Relaxed structures from a DFT study of C on Ge's site next to Sn on Ge's site in Ge (Fd-3m)

They can include metastable forms and reference structures, such as a clean host or a free molecule. Learned potentials proposed many of the starting structures, and made any amorphous part.

A periodic cell (CGe254Sn), relaxed in HSE06:
256
Lattice="-11.372 11.372 11.372 11.372 -11.372 11.372 11.372 11.372 -11.372" pbc="T T T"
Ge 12.786 7.113 -7.109
Ge 9.935 9.96 -7.116
Ge 8.521 5.696 -5.693
Ge 14.209 5.687 -5.687
Ge 11.36 8.536 -5.692
Ge 8.472 11.381 -5.742
Ge 5.689 14.219 -5.687
Ge 7.107 4.269 -4.268
Ge 18.472 4.257 -4.258
Ge 9.944 7.112 -4.269
Ge 15.633 7.096 -4.253
Ge 7.098 9.959 -4.277
Ge 12.786 9.953 -4.269
Ge 9.917 12.795 -4.297
Ge 5.684 5.702 -2.859
Ge 8.521 8.536 -2.853
Ge 11.349 11.375 -2.863
Ge 2.842 2.842 -2.842
Ge 8.529 2.846 -2.843
Ge 19.88 2.837 -2.822
Ge 11.365 5.691 -2.847
Ge 17.052 5.665 -2.822
Ge 2.841 8.527 -2.841
Ge 14.209 8.531 -2.844
Ge 5.682 11.375 -2.846
Ge 2.846 14.211 -2.846
Ge 7.108 1.424 -1.419
Ge 4.264 4.274 -1.43
Ge 9.948 4.267 -1.424
Ge 15.562 4.273 -1.43
Ge 1.418 7.104 -1.42
Ge 7.107 7.112 -1.426
Ge 12.773 7.124 -1.423
Ge 4.264 9.951 -1.422
Ge 9.938 9.957 -1.427
Ge 1.422 12.793 -1.421
Ge 7.105 12.796 -1.422
Ge 4.267 15.634 -1.422
Ge 1.428 18.468 -1.427
Ge 12.871 1.433 -1.338
Ge 8.532 0.003 0.004
Ge -0.001 2.84 0.004
Ge 5.684 2.848 -0.005
Ge 11.372 2.847 -0.004
Ge 2.842 5.686 0.001
Ge 8.529 5.686 -0.003
Ge 14.186 5.704 -0.006
Ge 5.686 8.529 0
Ge 11.359 8.539 -0.002
Ge 2.842 11.372 0.001
Ge 8.524 11.375 0
Ge -0.001 14.216 0
Ge 5.691 14.22 0.001
Ge 2.846 17.054 0
Ge 0.009 19.889 -0.002
Ge 14.39 0.175 0.234
Sn 16.865 2.65 0.193
Ge 1.42 -1.421 1.42
Ge 7.107 -1.421 1.422
Ge 12.844 -1.371 1.442
Ge 18.395 -1.344 1.41
Ge 4.263 1.424 1.42
Ge 9.958 1.42 1.423
Ge 21.314 1.423 1.42
Ge 12.871 4.181 1.41
Ge 1.421 4.265 1.424
Ge 7.108 4.262 1.419
Ge 4.264 7.107 1.422
Ge 9.983 7.074 1.42
Ge 15.638 7.099 1.42
Ge 1.418 9.947 1.422
Ge 7.118 9.939 1.422
Ge -1.422 12.794 1.422
Ge 4.266 12.796 1.422
Ge 1.409 15.648 1.422
C 15.557 1.342 1.501
Ge 16.824 0.175 2.668
Ge 14.39 2.609 2.668
Ge 2.841 -2.842 2.843
Ge 8.527 -2.845 2.845
Ge 19.844 -2.787 2.834
Ge -0.005 0.004 2.839
Ge 5.685 0 2.844
Ge 2.843 2.848 2.849
Ge 8.532 2.839 2.84
Ge 11.428 5.63 2.834
Ge 0.001 5.687 2.849
Ge 5.686 5.682 2.84
Ge -2.842 8.531 2.849
Ge 2.843 8.53 2.844
Ge 8.549 8.507 2.84
Ge 0 11.373 2.844
Ge 5.691 11.366 2.842
Ge 2.836 14.22 2.842
Ge -0.023 17.079 2.84
Ge 14.205 -2.848 2.853
Ge 11.366 -0.01 2.853
Ge -2.825 2.849 2.871
Ge 15.615 -1.371 4.214
Ge 12.844 1.401 4.214
Ge 18.395 1.433 4.187
Ge 15.648 4.181 4.187
Ge 7.105 -4.268 4.268
Ge 12.787 -4.272 4.27
Ge 18.47 -4.252 4.256
Ge 4.264 -1.425 4.268
Ge 9.943 -1.427 4.27
Ge 1.42 1.423 4.265
Ge 7.107 1.421 4.264
Ge -1.405 4.267 4.285
Ge 4.263 4.276 4.277
Ge 9.963 4.256 4.256
Ge -4.263 7.125 4.285
Ge 1.423 7.113 4.272
Ge 7.112 7.096 4.258
Ge 12.802 7.093 4.256
Ge 9.955 9.944 4.263
Ge -1.417 9.953 4.272
Ge 4.265 9.951 4.266
Ge -4.254 12.793 4.277
Ge 1.421 12.795 4.266
Ge 7.107 12.791 4.265
Ge -1.434 15.642 4.258
Ge 4.261 15.637 4.265
Ge 17.05 -2.802 5.646
Ge 11.412 2.836 5.646
Ge 14.224 5.63 5.63
Ge 8.524 -5.691 5.693
Ge 14.213 -5.688 5.688
Ge 5.683 -2.85 5.693
Ge 11.367 -2.847 5.691
Ge 2.841 0.001 5.685
Ge 8.527 -0.002 5.688
Ge 14.205 -0.01 5.691
Ge 0.009 2.846 5.698
Ge 5.686 2.844 5.686
Ge -2.839 5.691 5.693
Ge 2.845 5.707 5.709
Ge 8.538 5.679 5.679
Ge -5.684 8.539 5.698
Ge 0.006 8.536 5.698
Ge 5.688 8.517 5.676
Ge 11.378 8.518 5.68
Ge -2.823 11.375 5.708
Ge 2.846 11.376 5.69
Ge 8.53 11.366 5.685
Ge -5.686 14.216 5.686
Ge -0.013 14.217 5.676
Ge 5.682 14.212 5.686
Ge 12.79 -7.109 7.111
Ge 9.946 -4.269 7.112
Ge 15.634 -4.24 7.083
Ge 7.105 -1.424 7.111
Ge 12.787 -1.427 7.115
Ge 4.264 1.422 7.108
Ge 9.975 1.42 7.083
Ge 15.634 1.42 7.1
Ge -4.263 4.267 7.11
Ge 1.428 4.27 7.119
Ge 7.111 4.264 7.104
Ge 12.802 4.256 7.095
Ge -1.417 7.112 7.114
Ge 4.266 7.14 7.141
Ge 9.955 7.101 7.103
Ge 15.638 7.074 7.075
Ge 7.109 9.93 7.091
Ge 12.795 9.944 7.102
Ge -4.26 9.957 7.119
Ge 1.43 9.96 7.122
Ge -7.108 12.793 7.108
Ge -1.389 12.795 7.141
Ge 4.266 12.795 7.116
Ge 9.939 12.79 7.119
Ge 1.401 15.639 7.091
Ge 11.365 -5.691 8.534
Ge 8.524 -2.85 8.534
Ge 5.685 -0.001 8.53
Ge 11.37 -0.002 8.531
Ge -2.843 2.846 8.528
Ge 2.846 2.843 8.534
Ge 8.544 2.841 8.514
Ge -5.684 5.686 8.528
Ge 0.006 5.696 8.537
Ge 5.688 5.687 8.529
Ge 11.378 5.679 8.519
Ge -2.834 8.536 8.537
Ge 8.533 8.522 8.525
Ge 14.217 8.507 8.509
Ge 5.691 11.344 8.511
Ge -5.686 11.375 8.534
Ge 11.373 11.366 8.528
Ge 2.814 14.221 8.511
Ge 2.852 8.585 8.585
Ge 0.056 11.381 8.585
Ge 1.409 1.421 9.939
Ge 7.116 1.422 9.942
Ge 9.954 4.264 9.946
Ge 7.109 7.106 9.948
Ge -7.109 9.939 9.939
Ge 9.967 9.93 9.949
Ge 7.115 12.719 9.943
Ge 9.943 -7.115 9.958
Ge 7.1 -4.271 9.958
Ge 4.261 -1.421 9.95
Ge 9.946 -1.424 9.952
Ge -1.418 4.269 9.951
Ge 4.267 4.266 9.953
Ge -4.261 7.112 9.951
Ge 1.43 7.12 9.96
Ge -1.409 9.959 9.96
Ge 4.276 10.028 10.034
Ge -9.951 12.791 9.95
Ge 8.508 -5.707 11.378
Ge 5.682 -2.843 11.376
Ge 11.365 -2.85 11.374
Ge 2.836 0.001 11.367
Ge 8.528 -0.001 11.373
Ge -0.001 2.844 11.372
Ge 5.691 2.842 11.367
Ge -2.828 5.702 11.374
Ge 2.846 5.689 11.376
Ge 8.529 5.687 11.369
Ge -5.686 8.529 11.372
Ge 5.689 8.53 11.368
Ge 0.04 8.57 11.38
Ge 8.547 11.344 11.366
Ge -8.529 11.366 11.367
Ge 9.939 -4.276 12.797
Ge 1.421 -1.422 12.792
Ge 7.107 -1.421 12.796
Ge -1.422 1.421 12.793
Ge 4.266 1.421 12.792
Ge -4.256 4.274 12.794
Ge 1.422 4.265 12.794
Ge 7.104 4.266 12.791
Ge -7.108 7.107 12.793
Ge -1.398 7.132 12.795
Ge 4.262 7.115 12.795
Ge 9.917 7.14 12.792
Ge 7.115 -7.099 12.868
Ge 5.691 -5.668 14.243
Ge 2.846 -2.847 14.211
Ge 0 -0.001 14.215
Ge 5.691 0.001 14.221
Ge -2.844 2.842 14.216
Ge 2.842 2.842 14.216
Ge 8.524 2.844 14.212
Ge -5.687 5.686 14.216
Ge -0.002 5.684 14.217
Ge 5.682 5.689 14.212
Ge 4.265 -1.422 15.637
Ge 1.418 1.421 15.64
Ge -1.426 4.263 15.64
Ge 4.264 4.265 15.636
Ge 2.843 -0.001 17.057
Ge -0.007 2.841 17.065

A periodic cell (CGe254Sn), relaxed in r2SCAN:
256
Lattice="-11.352 11.352 11.352 11.352 -11.352 11.352 11.352 11.352 -11.352" pbc="T T T"
Ge 12.769 9.932 -9.933
Ge 12.763 7.1 -7.096
Ge 9.918 9.941 -7.103
Ge 8.506 5.685 -5.682
Ge 14.183 5.677 -5.677
Ge 11.34 8.52 -5.681
Ge 8.458 11.36 -5.73
Ge 5.679 14.193 -5.675
Ge 18.439 4.249 -4.25
Ge 7.093 4.261 -4.26
Ge 9.926 7.099 -4.261
Ge 7.085 9.941 -4.268
Ge 12.763 9.935 -4.261
Ge 9.899 12.772 -4.288
Ge 15.605 7.085 -4.246
Ge 5.674 5.69 -2.852
Ge 11.329 11.354 -2.857
Ge 2.836 2.837 -2.837
Ge 8.514 2.84 -2.837
Ge 19.846 2.832 -2.818
Ge 11.344 5.68 -2.842
Ge 17.021 5.657 -2.818
Ge 2.835 8.511 -2.835
Ge 8.506 8.52 -2.847
Ge 14.183 8.515 -2.839
Ge 5.671 11.354 -2.84
Ge 2.84 14.186 -2.84
Ge 7.095 1.421 -1.416
Ge 4.256 4.265 -1.427
Ge 9.93 4.259 -1.421
Ge 15.531 4.268 -1.43
Ge 1.415 7.091 -1.416
Ge 7.093 7.098 -1.422
Ge 12.749 7.112 -1.42
Ge 4.256 9.933 -1.418
Ge 9.92 9.939 -1.423
Ge 1.419 12.77 -1.418
Ge 7.091 12.773 -1.419
Ge 4.259 15.606 -1.419
Ge 1.425 18.434 -1.423
Ge 12.845 1.43 -1.337
Ge 8.516 0.003 0.004
Ge -0.001 2.834 0.004
Ge 5.674 2.842 -0.004
Ge 11.351 2.841 -0.003
Ge 2.836 5.675 0.001
Ge 8.514 5.676 -0.002
Ge 14.16 5.695 -0.006
Ge 5.675 8.513 0
Ge 11.338 8.524 -0.002
Ge 2.837 11.351 0.002
Ge 8.508 11.355 0
Ge -0.001 14.19 0
Ge 5.68 14.194 0.002
Ge 2.84 17.023 0
Ge 0.009 19.853 -0.002
Ge 14.358 0.169 0.229
Sn 16.84 2.65 0.188
Ge 7.094 -1.419 1.42
Ge 12.818 -1.371 1.44
Ge 18.365 -1.344 1.408
Ge 4.255 1.42 1.418
Ge 9.939 1.417 1.422
Ge 21.276 1.42 1.418
Ge 12.845 4.175 1.408
Ge 1.418 4.257 1.423
Ge 7.095 4.254 1.417
Ge 4.256 7.094 1.42
Ge 9.964 7.062 1.418
Ge 15.609 7.086 1.418
Ge 1.415 9.93 1.42
Ge 7.105 9.921 1.42
Ge 12.77 9.932 1.419
Ge -1.42 12.771 1.42
Ge 4.258 12.772 1.42
Ge 9.932 12.77 1.42
Ge 1.406 15.619 1.42
Ge 4.256 18.446 1.42
C 15.527 1.337 1.501
Ge 16.798 0.169 2.669
Ge 14.358 2.609 2.669
Ge 2.836 -2.838 2.838
Ge 8.511 -2.84 2.84
Ge 14.179 -2.844 2.849
Ge 19.81 -2.784 2.831
Ge -0.005 0.003 2.835
Ge 5.674 -0.001 2.839
Ge 11.345 -0.011 2.849
Ge 2.838 2.842 2.845
Ge 8.516 2.834 2.836
Ge 11.405 5.621 2.831
Ge 0.001 5.677 2.844
Ge 5.675 5.671 2.835
Ge -2.838 8.515 2.844
Ge 2.837 8.514 2.84
Ge 8.533 8.492 2.836
Ge 5.68 11.345 2.838
Ge 0 11.352 2.84
Ge 2.831 14.194 2.838
Ge 8.512 14.189 2.839
Ge -0.023 17.047 2.836
Ge 5.674 17.027 2.839
Ge -2.82 2.844 2.868
Ge 18.437 -4.245 4.25
Ge 15.587 -1.371 4.21
Ge 12.818 1.398 4.21
Ge 18.365 1.43 4.183
Ge 9.944 4.248 4.25
Ge 15.62 4.175 4.183
Ge 12.779 7.08 4.249
Ge 7.092 -4.261 4.261
Ge 12.764 -4.265 4.264
Ge 4.256 -1.422 4.261
Ge 9.924 -1.425 4.264
Ge 1.417 1.42 4.258
Ge 7.094 1.418 4.257
Ge -1.402 4.259 4.279
Ge 4.255 4.267 4.269
Ge -4.256 7.112 4.279
Ge 1.42 7.1 4.265
Ge 7.099 7.083 4.251
Ge -1.415 9.935 4.265
Ge 4.257 9.932 4.259
Ge 9.937 9.926 4.256
Ge -4.247 12.77 4.269
Ge 1.418 12.772 4.259
Ge 7.094 12.768 4.258
Ge -1.432 15.613 4.251
Ge 4.253 15.609 4.258
Ge 17.02 -2.8 5.638
Ge 11.39 2.83 5.638
Ge 14.197 5.621 5.622
Ge 8.508 -5.681 5.683
Ge 14.187 -5.678 5.679
Ge 5.673 -2.845 5.683
Ge 11.347 -2.843 5.681
Ge 2.836 0 5.676
Ge 8.511 -0.002 5.679
Ge 14.179 -0.011 5.682
Ge 0.009 2.84 5.689
Ge 5.675 2.838 5.677
Ge -2.835 5.68 5.684
Ge 2.84 5.695 5.699
Ge 8.522 5.668 5.67
Ge -5.675 8.524 5.689
Ge 0.005 8.52 5.688
Ge 5.677 8.501 5.666
Ge 11.357 8.502 5.671
Ge 8.514 11.346 5.675
Ge -2.819 11.354 5.699
Ge 2.841 11.355 5.681
Ge -5.677 14.19 5.677
Ge -0.014 14.192 5.666
Ge 5.671 14.186 5.677
Ge 12.767 -7.097 7.099
Ge 9.928 -4.262 7.1
Ge 15.606 -4.234 7.072
Ge 7.092 -1.422 7.099
Ge 12.764 -1.425 7.103
Ge 4.256 1.419 7.096
Ge 9.955 1.417 7.072
Ge 15.606 1.417 7.088
Ge 12.778 4.248 7.084
Ge -4.256 4.259 7.098
Ge 1.425 4.261 7.108
Ge 7.098 4.256 7.092
Ge -1.416 7.099 7.102
Ge 4.258 7.126 7.128
Ge 9.936 7.088 7.091
Ge 15.61 7.062 7.064
Ge -4.253 9.939 7.108
Ge 1.427 9.941 7.11
Ge 7.096 9.911 7.078
Ge 12.772 9.926 7.091
Ge -7.096 12.77 7.096
Ge -1.388 12.772 7.128
Ge 4.257 12.772 7.104
Ge 9.922 12.767 7.106
Ge 1.397 15.611 7.078
Ge 11.344 -5.681 8.519
Ge 8.508 -2.845 8.519
Ge 5.674 -0.001 8.515
Ge 11.349 -0.002 8.517
Ge -2.839 2.84 8.514
Ge 2.84 2.838 8.519
Ge 8.528 2.836 8.5
Ge -5.674 5.676 8.514
Ge 0.006 5.685 8.522
Ge 5.678 5.676 8.515
Ge 11.358 5.668 8.505
Ge -2.83 8.52 8.522
Ge 8.517 8.506 8.51
Ge 14.191 8.492 8.495
Ge 5.681 11.322 8.495
Ge 11.353 11.346 8.513
Ge -5.677 11.355 8.519
Ge 2.808 14.196 8.495
Ge 2.845 8.568 8.569
Ge 0.053 11.36 8.569
Ge 9.926 -7.103 9.941
Ge 7.087 -4.264 9.941
Ge 4.253 -1.419 9.934
Ge 9.928 -1.422 9.935
Ge 1.406 1.418 9.923
Ge 7.103 1.418 9.925
Ge -1.416 4.261 9.934
Ge 4.259 4.257 9.936
Ge 9.936 4.256 9.93
Ge -4.254 7.098 9.934
Ge 1.426 7.107 9.942
Ge 7.096 7.092 9.931
Ge -7.097 9.921 9.923
Ge -1.408 9.941 9.942
Ge 9.95 9.911 9.932
Ge 7.106 12.694 9.922
Ge -9.934 12.768 9.934
Ge 4.268 10.008 10.015
Ge 2.831 0 11.348
Ge 5.68 2.836 11.348
Ge 5.679 8.514 11.349
Ge -8.514 11.345 11.348
Ge 8.532 11.322 11.346
Ge 8.494 -5.695 11.358
Ge 5.671 -2.839 11.356
Ge 11.345 -2.845 11.355
Ge 8.512 -0.001 11.353
Ge -0.001 2.838 11.352
Ge -2.824 5.69 11.354
Ge 2.84 5.678 11.356
Ge 8.513 5.676 11.35
Ge -5.677 8.513 11.352
Ge 0.038 8.552 11.36
Ge 7.106 -7.084 12.848
Ge 9.922 -4.267 12.775
Ge 7.094 -1.419 12.774
Ge 4.258 1.418 12.77
Ge -4.249 4.265 12.772
Ge 1.419 4.256 12.772
Ge 7.091 4.257 12.769
Ge -1.397 7.118 12.773
Ge 4.254 7.102 12.774
Ge 9.899 7.126 12.77
Ge 5.681 -5.657 14.22
Ge 2.841 -2.843 14.187
Ge 0 -0.002 14.19
Ge 5.68 0 14.197
Ge 2.837 2.837 14.191
Ge 8.508 2.838 14.187
Ge -0.003 5.674 14.192
Ge 5.671 5.678 14.188
Ge 4.257 -1.42 15.61
Ge 1.415 1.418 15.612
Ge -1.424 4.255 15.613
Ge 4.256 4.256 15.609
Ge 2.837 -0.002 17.028
Ge -0.007 2.836 17.035
